Computed values

When a film, in (010) orientation, of MgZrNi2 (about 10 Å thick, orientation given in the ordered crystal's axes, with indium in place of the outermost magnesium) is calculated with DFT (PBEsol), the work function is 4.1 eV.
When the Pd_Li defect in lithium rubidium molybdate (Cc) (1 of 4 replaced) is calculated with r2SCAN meta-GGA, the lattice constant a is 9.822 Å, the lattice constant b is 5.759 Å, the lattice constant c is 9.982 Å, the mean distance from the doped site to its 4 nearest neighbours is 2.292 Å and the change in volume per atom is 1.078 %.
When a (110)-oriented surface of Ti4TaRu5 (P4/mmm) (4.3 Å thin film) is calculated with MACE-MPA-0 (machine-learned potential), the surface energy is 2.2 J/m².
We ran TASK on Sc substituting for Zn in kesterite Cu2ZnGeS4 (I-4) (1 in 5) and found that its net spin moment of the cell is 1 μB and its largest spin moment on one atom is 0.309 μB.
When a neutral Ti-on-Cr antisite in TiCrN (P4/nmm) (24-atom cell, from the pure elements) is calculated with PET-OMat-S (machine-learned potential), the formation energy is -0.1 eV.
When a (100)-oriented surface of CrFe3Ir4 (I4/mmm) (3.7 Å thin film) is calculated with DFT-LDA (remark: doubtful), the magnetic moment is 0.9 μB per atom.
We ran HSE06 hybrid DFT on a (001)-oriented surface of InAl8 (I4/mmm) (8.0 Å thin film) (remark: doubtful) and found that its density of states within about 0.2 eV of the Fermi level is 0.426 states/eV per atom.
We ran vdW-DF3-opt2 on SnTe2 (P42/nmc) (remark: doubtful: it relaxed to a cell whose proportions differ from the given one's by over 8%) and found that its volume is 36 Å³ per atom.
We ran r2SCAN+SOC on HfZr4C4N (I4/mmm) (remark: doubtful: it includes the strain energy of another functional's geometry) and found that its formation energy is -1.3 eV per atom.
We ran HSE06 hybrid DFT on a film, in (010) orientation, of dicalcium manganate (about 14 Å thick, orientation given in the ordered crystal's axes, with lead in place of the outermost calcium) and found that its ionization energy is 5.8 eV.
When HgZn4S3Se2 (Imm2) is calculated with r2SCAN meta-GGA, the hole mass (harmonic mean over directions) is 0.328 m_e.
We ran HSE03+SOC on a (010)-oriented surface of Cs2PbZn2S4 (C2/m) (8.1 Å thin film) (remark: doubtful: it includes the strain energy of another functional's geometry) and found that its surface energy is 0.3 J/m².
When Hf2ZrNi4Si4 (Immm) is calculated with PBEsol+DMFT, the calculated band gap is 0.0 eV.
When Zr2RuPd (P4/mmm) is calculated with DFT (PBEsol), the elastic constant C13 is 149.6 GPa, the elastic constant C33 is 211.0 GPa, the elastic constant C44 is 47.92 GPa, the Poisson's ratio (Hill average) is 0.380, the longitudinal speed of sound in a polycrystal is 5.029 km/s and the transverse speed of sound in a polycrystal is 2.216 km/s.
When a (10-10)-oriented surface of Zr6Ga2Al (P-62m) (19.5 Å thin film) is calculated with r2SCAN+SOC, the density of states within about 0.2 eV of the Fermi level is 1.250 states/eV per atom.
When ZnCdS2 (Pm) is calculated with SevenNet-l3i5 (machine-learned potential), the volume is 23 Å³ per atom.